Calculated properties

formula  system  method  remark  result
amorphous SiO₂ surface with an OH density of 4.1 nm⁻²  reaction O-[C3H9Si]* + GaMe3 → O-GaMe2* + [C3H9Si]Me (GaMe3 = trimethylgallium) at a full inhibitor layer of (dimethylamino)trimethylsilane (bound by SiMe3(NMe2) + H* → SiC3H9* + C2H7N; 2.8 per nm²), less one molecule per cell,, 1.45 nm² slab cell, gas phase at 10 Pa  transition-state theory on optB88-vdW//r2SCAN+rVV10  not checked against measurements; includes a rearrangement of the surface; one patch of a glass that a learned potential made; the slab has a lower form; with estimated vibrations  log10 of the net turnover frequency in s⁻¹ at 150 °C, neglecting competing reactions -20.6; log10 of the net turnover frequency in s⁻¹ at 250 °C, neglecting competing reactions -17.1; log10 of the net turnover frequency in s⁻¹ at 350 °C, neglecting competing reactions -14.6
AlN(0001), with NH2 on three in four of the top Al atoms and NH3 on the rest, carrying the product of Mo(cht)(CO)3 → Mo(cht)(CO)2* + CO  H2 adsorbed, 1.00 nm² slab cell, gas phase at 10 Pa  transition-state theory on rev-vdW-DF2//r2SCAN+rVV10  not checked against measurements; the polar slab has an unscreened field  log10 of the equilibrium fractional coverage by the intact molecule at 250 °C, ignoring reactions -7.2
amorphous MoO3 with 4.1 OH per nm² (a model of molybdenum's native oxide), carrying the product of Ru(PhEt)(Et-chd) → Ru(PhEt)* + Et-chd  H2 adsorbed, 1.46 nm² slab cell, gas phase at 10 Pa  transition-state theory on optB88-vdW//r2SCAN+rVV10  not checked against measurements; a structure isn't fully relaxed; includes a rearrangement of the surface; its electronic state is in doubt; one patch of a glass that a learned potential made; the precursor's own reaction is doubtful  log10 of the equilibrium fractional coverage by the intact molecule at 250 °C, ignoring reactions -10.3
bare C54-TiSi2(001)  reaction MoCl5 → MoCl4* + Cl* at a full inhibitor layer of bis(dimethylamino)dimethylsilane (bound by SiMe2(NMe2)2 → SiC4H12N* + C2H6N*; 1.3 per nm²), 1.57 nm² cell  r2SCAN+rVV10  not checked against measurements; from a constrained structure, not a true saddle; the inhibitors move aside, over an unknown barrier; the slab has a lower form  transition-state energy relative to the separated reactants -5.76 eV; activation barrier relative to the adsorbed state 0.21 eV; change in transition-state energy on inhibition, inhibited minus uninhibited, most favourable site on each surface 1.49 eV
clean (110) facet of W  reaction LaCp3 → C15H14La* + H* (by C-H scission; LaCp3 = tris(cyclopentadienyl)lanthanum) at a full inhibitor layer of (dimethylamino)trimethylsilane (bound by SiMe3(NMe2) → SiC5H14N* + ½ H2; 2.0 per nm²), less one molecule per cell,, slab cell with a surface area of 1.48 nm²  r2SCAN+rVV10  an unconfirmed saddle  Bader atomic charge of the W atom taking part in the reaction, at the transition state 0.02 e; Bader atomic charge of the C atom taking part in the reaction, at the transition state -0.26 e; Bader atomic charge of the H atom taking part in the reaction, at the transition state -0.02 e
amorphous WO3 with 4.1 OH per nm² (a model of tungsten's native oxide)  tricarbonyl(1,3-cyclohexadiene)ruthenium adsorbed, 1.46 nm² cell  transition-state theory on HSE06-D3(BJ)//r2SCAN+rVV10  not checked against measurements; one patch of a glass that a learned potential made  Arrhenius parameter Ea of molecular desorption at 250 °C 0.83 eV; base-10 logarithm of the rate constant for desorption of the intact molecule in s⁻¹ at 150 °C 7.9; base-10 logarithm of the rate constant for desorption of the intact molecule in s⁻¹ at 250 °C 9.8; base-10 logarithm of the rate constant for desorption of the intact molecule in s⁻¹ at 350 °C 11.1; base-10 logarithm of the rate constant for desorption of the intact molecule in s⁻¹ at 450 °C 12.0
bare Ru(0001)  reaction [C6H15O3Si]* + Ru(PhEt)(Et-chd) → [C6H15O3Si]Ru(PhEt)* + Et-chd (Ru(PhEt)(Et-chd) = (1-ethyl-1,4-cyclohexadiene)(ethylbenzene)ruthenium) at a full inhibitor layer of trimethoxy(propyl)silane (bound by Si(nPr)(OMe)3 → SiC6H15O3* + ½ H2; 1.9 per nm²), 1.57 nm² cell, gas at 10 Pa  transition-state theory on r2SCAN+rVV10  not checked against measurements; from a constrained structure, not a true saddle; the products lie above the transition state; with estimated vibrations  log10 of the reaction probability per surface collision at 250 °C -20.5
amorphous HfO₂ surface with an OH density of 6.7 nm⁻²  reaction O-H* + HfCp(NMe2)3 → O-Hf(C5H5)(NMe2)2* + HNMe2 (HfCp(NMe2)3 = (cyclopentadienyl)tris(dimethylamido)hafnium) at a full inhibitor layer of trimethoxy(phenyl)silane (bound by SiPh(OMe)3 + H* → SiC8H11O2* + CH4O; 2.5 per nm²), less one molecule per cell,, slab cell with a surface area of 1.19 nm²  r2SCAN+rVV10  not checked against measurements; a surface atom is drawn up, over an unknown barrier; an unconfirmed saddle; one patch of a glass that a learned potential made; the reference layer relaxed to a lower form; the top may be a constrained point on the way into the layer  transition-state energy relative to the separated reactants 0.29 eV; activation barrier relative to the adsorbed state 1.39 eV; change in transition-state energy on inhibition, inhibited minus uninhibited, most favourable site on each surface 2.03 eV